First-principles data

[DFT (PBEsol)] ordered In₀.₂₅Al₀.₇₅As₀.₅Sb₀.₂₅P₀.₂₅ (Pm): bulk elastic modulus = 64 GPa
[DFT (PBEsol)] CoIr₃Sb₄Te₄ (R3) (remark: without LO-TO splitting): highest Γ-point phonon frequency = 238 cm⁻¹
[DFT (PBEsol)] Ta₂VSi₆ (C222): electronic density of states near the Fermi level (within about 0.2 eV) = 0.396 states/eV per atom, GH = 149.3 GPa, Hill Young's modulus EH = 355.9 GPa, isotropic Poisson ratio (VRH) = 0.192, longitudinal acoustic velocity (polycrystalline average) = 7.084 km/s, vt (polycrystal) = 4.375 km/s
[DFT (PBEsol)] Mo2Ru4CuAl (R-3m): second-order elastic constant C33 = 445.3 GPa, second-order elastic constant C44 = 87.52 GPa, isotropic Poisson ratio (VRH) = 0.346, longitudinal acoustic velocity (polycrystalline average) = 6.207 km/s, vt (polycrystal) = 3.013 km/s, θD from the mean sound velocity = 421.6 K
[DFT (PBEsol)] HfNi₅ (Cmmm): electronic density of states near the Fermi level (within about 0.2 eV) = 1.029 states/eV per atom
[r2SCAN+D3(BJ)] BFCl₂ (Cmcm), at 1.5 gigapascals (remark: without LO-TO splitting): highest Γ-point phonon frequency = 1275 cm⁻¹
[r2SCAN meta-GGA] dicobalt boride (I4/mcm), (001)-plane biaxial strain: -0.8% (remark: without LO-TO splitting): highest Γ-point phonon frequency = 540 cm⁻¹
[r2SCAN+SOC] Mg₄Pt₃AuGa₂ (C2), (001)-plane biaxial strain: +3%: electronic density of states near the Fermi level (within about 0.2 eV) = 0.283 states/eV per atom, strain-induced change in total energy = 16.79 meV atom⁻¹, mean in-plane stress σ∥ (positive = tensile) = 4.819 GPa
[HSE06 hybrid DFT] ScPt₂In (P4/mmm): bulk elastic modulus = 155 GPa
[DFT (PBEsol)] CaLaPd (Cmcm): electronic density of states near the Fermi level (within about 0.2 eV) = 0.889 states/eV per atom, GH = 12.47 GPa, Hill Young's modulus EH = 33.52 GPa, isotropic Poisson ratio (VRH) = 0.345, longitudinal acoustic velocity (polycrystalline average) = 3.171 km/s, vt (polycrystal) = 1.544 km/s
[HSE06 hybrid DFT] InAl3P3Sb (P3m1): formation enthalpy = -0.5 eV/atom
[r2SCAN meta-GGA] KNaHgTe2 (I-4m2) (remark: doubtful: two programs disagree under PBEsol): calculated energy band gap = 0.6 eV
[DFT-LDA] Al₅P₂AsBi₂ (I-4m2): formation enthalpy = -0.3 eV/atom
[vdW-DF2] LaAgGa₂ (R-3m) (remark: without LO-TO splitting): highest Γ-point phonon frequency = 140 cm⁻¹
[OFR2] Co₂Pt₂CuAl (P4mm): electronic density of states near the Fermi level (within about 0.2 eV) = 0.717 states/eV per atom, near-EF spin polarization = -40.01 %, maximum spin magnetic moment on a single atom = 1.949 μB
[DFT (PBEsol)] Y₃Fe₂Hg (P4/mmm) (remark: not the ground state): electronic density of states near the Fermi level (within about 0.2 eV) = 1.372 states/eV per atom, near-EF spin polarization = -57.74 %, GH = 26.87 GPa, Hill Young's modulus EH = 71.36 GPa, second-order elastic constant C11 = 105.2 GPa, second-order elastic constant C12 = 40.78 GPa
[DFT (PBEsol)] K₂TlTaSe₄ (I-42m) (remark: without LO-TO splitting): highest Γ-point phonon frequency = 270 cm⁻¹
[MS-PBEl] SnZr₃STe₇ (P3m1), (0001)-plane biaxial strain: -3.6%: electronic density of states near the Fermi level (within about 0.4 eV) = 0.369 states/eV per atom
[DFT (PBEsol)] TlBr2I (P63/mmc): ε∞ (isotropic average) = 3.985, orientationally averaged refractive index in the long-wavelength limit = 1.996
[OFR2] TiNb3 (Fm-3m): volume = 17 A^3/atom
[HSE06 hybrid DFT] InGa3P4 (P3m1): formation enthalpy = -0.4 eV/atom
[r2SCAN meta-GGA] V4Rh4ZnIn3 (I4mm) (remark: doubtful: the cell and its end members may not have kept one structure): excess enthalpy over a mechanical mixture of P4/nmm VRhZn and P4/nmm VRhIn = 14.20 meV atom⁻¹
[DFT (PBEsol)] Mg₄ScAg (P4/mmm): ρλ perpendicular to the c-axis = 10.48 10⁻¹⁶ Ω m², product of resistivity and electron mean free path along the c direction = 19.92 10⁻¹⁶ Ω m², isotropic Poisson ratio (VRH) = 0.266, longitudinal acoustic velocity (polycrystalline average) = 5.064 km/s, vt (polycrystal) = 2.858 km/s, θD from the mean sound velocity = 343.6 K
[WC] MoRu₂Ni (P-6m2), at 3 gigapascals: electronic density of states near the Fermi level (within about 0.2 eV) = 1.309 states/eV per atom, mean Fermi speed = 3.107 10⁵ m/s